DFT results

- tetragonal La3ScAg4 (P4/mmm, No. 123): r2SCAN logarithmic volume derivative of the magnetic moment -4.92, bulk modulus 58.6 GPa
- cubic CuMn5S8 (F-43m, No. 216): r2SCAN logarithmic volume derivative of the magnetic moment 0.64, bulk modulus 77.4 GPa
- L12 NiPt3 (Pm-3m): r2SCAN logarithmic volume derivative of the magnetic moment 0.92, bulk modulus 253 GPa
- tetragonal NiIr4Ga3 (I4/mmm, No. 139): r2SCAN logarithmic volume derivative of the magnetic moment 0.56, bulk modulus 252 GPa
- orthorhombic MnRuIr4 (Pmmm, No. 47): r2SCAN logarithmic volume derivative of the magnetic moment 1.33, bulk modulus 306 GPa
- tetragonal La9InSn2 (P4/mmm, No. 123): r2SCAN logarithmic volume derivative of the magnetic moment 9.51, bulk modulus 40.9 GPa
- tetragonal V2AuAl (I4/mmm, No. 139): r2SCAN logarithmic volume derivative of the magnetic moment 2.08, bulk modulus 141 GPa
- tetragonal V5Cr4Ga (P4/mmm, No. 123): r2SCAN logarithmic volume derivative of the magnetic moment 4.56, bulk modulus 123 GPa
- tetragonal Sc6InAl (P4/mmm, No. 123): r2SCAN logarithmic volume derivative of the magnetic moment 0.37, bulk modulus 65.6 GPa
- cubic Ti6Al2C (Fm-3m, No. 225): r2SCAN logarithmic volume derivative of the magnetic moment 1.77, bulk modulus 133 GPa
- orthorhombic W3O7F (Cmmm, No. 65): r²SCAN+U logarithmic volume derivative of the magnetic moment 1.20, bulk modulus 262 GPa
- RuIrS4 (P21/c): r2SCAN logarithmic volume derivative of the magnetic moment 4.60, bulk modulus 179 GPa
- Ti2Nb3Zn2 (C2/m): r2SCAN logarithmic volume derivative of the magnetic moment 2.38, bulk modulus 131 GPa
- tetragonal TiCoIr2 (P4/mmm, No. 123): r2SCAN logarithmic volume derivative of the magnetic moment 2.34, bulk modulus 254 GPa
- trigonal Ba6CuAu (P-31c, No. 163): r2SCAN logarithmic volume derivative of the magnetic moment 0.23, bulk modulus 12.4 GPa
- Ba2Cu2RhO6 (R-3m): r2SCAN logarithmic volume derivative of the magnetic moment 0.12, bulk modulus 105 GPa
- tetragonal CeNi2B2C (I4/mmm, No. 139): r2SCAN logarithmic volume derivative of the magnetic moment 5.57, bulk modulus 179 GPa
- tetragonal Ti2ZnAl (P4/mmm, No. 123): r2SCAN logarithmic volume derivative of the magnetic moment 0.72, bulk modulus 115 GPa
- cubic ZrCo4Au (F-43m, No. 216): r2SCAN logarithmic volume derivative of the magnetic moment 0.95, bulk modulus 179 GPa
- tetragonal Ta5Mn4Rh (P4/mmm, No. 123): r2SCAN logarithmic volume derivative of the magnetic moment 1.69, bulk modulus 252 GPa
- tetragonal Sr8Fe8O23: r²SCAN+U logarithmic volume derivative of the magnetic moment 0.21, bulk modulus 156 GPa
- orthorhombic Sc2Co3Cu4 (Fmmm, No. 69): r2SCAN logarithmic volume derivative of the magnetic moment 0.93, bulk modulus 136 GPa
- cubic TaMn2 (Fd-3m, No. 227): r2SCAN logarithmic volume derivative of the magnetic moment 3.02, bulk modulus 135 GPa
- cubic V6Ni16Si7 (Fm-3m, No. 225): r2SCAN logarithmic volume derivative of the magnetic moment 2.22, bulk modulus 202 GPa
- tetragonal MnNi2Al3 (P4/mmm, No. 123): r2SCAN logarithmic volume derivative of the magnetic moment 1.61, bulk modulus 130 GPa
- orthorhombic Y3ReO7 (C2221, No. 20): r2SCAN logarithmic volume derivative of the magnetic moment 0.12, bulk modulus 148 GPa
- monoclinic CeAsO3 (P21/m, No. 11): r²SCAN+U logarithmic volume derivative of the magnetic moment 0.07, bulk modulus 107 GPa
- tetragonal CuMg6CoO8 (P4/mmm, No. 123): r²SCAN+U logarithmic volume derivative of the magnetic moment 0.13, bulk modulus 174 GPa
- cubic Mn2TiGa (Fm-3m, No. 225): r2SCAN logarithmic volume derivative of the magnetic moment 1.22, bulk modulus 85.5 GPa
- V3Ru3Si2 (R3m): r2SCAN logarithmic volume derivative of the magnetic moment 3.53, bulk modulus 254 GPa
- tetragonal La2Sb (P4/nmm, No. 129): r²SCAN+rVV10 logarithmic volume derivative of the magnetic moment 0.32, bulk modulus 54.2 GPa
- cubic Ti6SnBi (Pm-3, No. 200): r2SCAN logarithmic volume derivative of the magnetic moment 1.16, bulk modulus 111 GPa